When the reaction IrCl* → Ir* + Cl* on Si-terminated IrSi(011) (axes b < a < c) is calculated with RPBE//rev-vdW-DF2, the forward activation barrier from the adsorbed reactant is 0.36 eV. When the reaction Mo(CH3NCH2)* → Mo* + CH3NCH2* on Mo(111) is calculated with rev-vdW-DF2 (remark: this method missed its lab check), the forward activation barrier from the adsorbed reactant is 0.65 eV. We ran rev-vdW-DF2 on the reaction Ru(cymene)(chd)* → Ru(cyclo[C(CH(CH3)2)CHCHC(CH2)CHCH])(chd)* + H* on Ru(0001) precovered with 10.1 H per nm² (1.59 nm² cell, chd: 1,3-cyclohexadiene, cymene: p-cymene) (remark: this method missed its lab check on clean surfaces' barriers; the search may have missed a lower arrangement of the layer) and found that its forward activation barrier from the adsorbed reactant is 0.37 eV and its ΔΔE_TS (covered − clean, each vs. gas phase) is 0.45 eV. We ran r²SCAN+rVV10//rev-vdW-DF2 on the dissociation of adsorbed Ta(HF)(NH)F2 to adsorbed Ta(NH)F2 and HF on N-terminated ε-TaN(10-11) (remark: the same calculation in rev-vdW-DF2 missed its lab check; freeing the products takes more than this barrier; a reactant or product has no intact minimum) and found that its forward activation barrier from the adsorbed reactant is 0.24 eV. We ran optB88-vdW//rev-vdW-DF2 on the dissociation of adsorbed CHCHO into adsorbed C2H2 and O on Rh(211) (remark: the same calculation in rev-vdW-DF2 missed its lab check) and found that its forward activation barrier from the adsorbed reactant is 0.75 eV. We ran rev-vdW-DF2 on the dissociation of an adsorbed C6 chain into CCCCC* and C* on the Ir(111) surface (chain-C6: a chain of bare carbon atoms) (remark: this method missed its lab check) and found that its forward activation barrier from the adsorbed reactant is 1.43 eV. We ran RPBE//rev-vdW-DF2 on the reaction AlH3(N(CH3)3)* → AlH3* + N(CH3)3* on Al/Ni-terminated NiAl(110) precovered with 1.2 acac per nm² (1.64 nm² cell, acac: acetylacetonate) (remark: only an estimate, as no saddle converged) and found that its forward activation barrier from the adsorbed reactant is 0.49 eV and its Ea,app (from the gas-phase reactant) is -0.42 eV. We ran rev-vdW-DF2 on hydrogen loss from adsorbed CH2NH (CH2NH* → CHNH* + H*) on the Ni/Si-terminated NiSi(010) slab with bulk axes b < a < c (remark: this method missed its lab check) and found that its forward activation barrier from the adsorbed reactant is 1.02 eV and its Ea,app (from the gas-phase reactant) is -1.45 eV. We ran rev-vdW-DF2 on the reaction Cu(hfac)(vtms)* → Cu(vtms)* + hfac* on Al-terminated θ-CuAl2(001) precovered with 21.9 Cu per nm² (1.83 nm² cell, hfac: hexafluoroacetylacetonate, vtms: vinyltrimethylsilane, SiC5H12) (remark: this method missed its lab check on clean surfaces' barriers; the surface itself rearranges; the layer rearranges into a lower form than its reference; it may split as it lands; the saddle has no imaginary mode on a rigid slab; counts from the reactant's rearranged layer; the layer is metastable) and found that its forward activation barrier from the adsorbed reactant is 0.08 eV. We ran rev-vdW-DF2 on the formation of Mo(NH2)(OH)* and H* from Mo(NH3)(OH)* on the Mo/N-terminated β-Mo2N(001) slab (remark: this method missed its lab check) and found that its forward activation barrier from the adsorbed reactant is 0.58 eV. We ran optB88-vdW//rev-vdW-DF2 on the splitting of adsorbed CH3NH2 into adsorbed CH3NH and one hydrogen adatom on the silicon-terminated (210) face of TiSi (axis lengths b < c < a) (remark: the same calculation in rev-vdW-DF2 missed its lab check) and found that its forward activation barrier from the adsorbed reactant is 1.22 eV and its Ea,app (from the gas-phase reactant) is -0.19 eV. When SiF2* → SiF* + F* on the Si-terminated CoSi2(111) surface is calculated with RPBE//rev-vdW-DF2, the forward activation barrier from the adsorbed reactant is 1.09 eV and the Ea,app (from the gas-phase reactant) is -0.51 eV. We ran optB88-vdW//rev-vdW-DF2 on breakdown of Al(CH3)Cl already adsorbed on Al/Sc-terminated Al3Sc(111) into AlCl* and CH3* (remark: the same calculation in rev-vdW-DF2 missed its lab check) and found that its forward activation barrier from the adsorbed reactant is 1.16 eV. We ran rev-vdW-DF2 on the decomposition of adsorbed Al(CH3CH(CH2)CH3)2(Me-amd) to adsorbed Al(CH3CH(CH2)CH3)(Me-amd) and CH3CH(CH2)CH3 on the (110) surface of CoAl terminated by aluminum and cobalt (Me-amd: N,N'-dimethylacetamidinate) (remark: this method missed its lab check; the program warned about an electronic state; the saddle has no imaginary mode on a rigid slab) and found that its forward activation barrier from the adsorbed reactant is 0.39 eV. We ran r²SCAN+rVV10//rev-vdW-DF2 on the reaction CH2* → CH* + H* on Si-terminated NiSi2(111) (remark: the same calculation in rev-vdW-DF2 missed its lab check) and found that its forward activation barrier from the adsorbed reactant is 1.66 eV. When the reaction (CH3)3CNH2* → (CH3)3CNH* + H* on W(110) is calculated with optB88-vdW//rev-vdW-DF2 (remark: the same calculation in rev-vdW-DF2 missed its lab check), the forward activation barrier from the adsorbed reactant is 0.86 eV and the Ea,app (from the gas-phase reactant) is -0.60 eV. We ran RPBE//rev-vdW-DF2 on the reaction Co(tmeda)Cl2* → Co(CH3N(CH2)CH2CH2N(CH3)CH3)Cl2* + H* on Co/Si-terminated CoSi(100) (tmeda: tetramethylethylenediamine) (remark: the barrier may be far too high, as the path may not begin at the reactant's lowest pose) and found that its forward activation barrier from the adsorbed reactant is 1.11 eV and its Ea,app (from the gas-phase reactant) is -0.03 eV. We ran rev-vdW-DF2 on CH3NH2(ads) → CH3NH(ads) + H(ads) on hexagonal MoSi2(10-11) (Si termination) (remark: this method missed its lab check) and found that its forward activation barrier from the adsorbed reactant is 0.94 eV and its Ea,app (from the gas-phase reactant) is -0.35 eV. When the reaction Al(CH3)3* → Al(CH3)2* + CH3* on Al-terminated RuAl(100) precovered with 1.9 tmm per nm² (1.07 nm² cell, tmm: trimethylenemethane) is calculated with r²SCAN+rVV10//rev-vdW-DF2 (remark: the same calculation in rev-vdW-DF2 missed its lab check on clean surfaces' barriers), the forward activation barrier from the adsorbed reactant is 1.20 eV, the Ea,app (from the gas-phase reactant) is -0.56 eV and the ΔΔE_TS (covered − clean, each vs. gas phase) is 0.03 eV. We ran RPBE//rev-vdW-DF2 on the reaction SiCl3I* → SiCl3* + I* on Si-terminated tetragonal WSi2(112) (remark: the reactant is unbound in this method, so this means little) and found that its forward activation barrier from the adsorbed reactant is 0.56 eV. We ran rev-vdW-DF2 on the reaction Cu(Me-amd)* → Cu(CH3NC(CH3)NCH2)* + H* on Cu(111) (Me-amd: N,N'-dimethylacetamidinate) (remark: this method missed its lab check) and found that its forward activation barrier from the adsorbed reactant is 1.01 eV and its Ea,app (from the gas-phase reactant) is -1.99 eV. When the dissociation of adsorbed SiH2Cl2 into adsorbed SiH2Cl and adsorbed Cl on the Si-terminated (021) surface of C49-TiSi2 (indexed with a < c < b) is calculated with rev-vdW-DF2 (remark: this method missed its lab check; DFT didn't follow the whole path), the forward activation barrier from the adsorbed reactant is 0.30 eV and the Ea,app (from the gas-phase reactant) is -0.02 eV. When the surface reaction AlI(ads) → Al(ads) + I(ads) on Al/Rh-terminated RhAl(110) is calculated with rev-vdW-DF2 (remark: this method missed its lab check), the forward activation barrier from the adsorbed reactant is 0.44 eV and the Ea,app (from the gas-phase reactant) is -2.66 eV. We ran rev-vdW-DF2 on SiBr3I* → SiBr2I* + Br* on the Si-terminated Mo3Si(110) surface (remark: this method missed its lab check; DFT didn't follow the whole path) and found that its forward activation barrier from the adsorbed reactant is 0.02 eV and its Ea,app (from the gas-phase reactant) is -0.88 eV.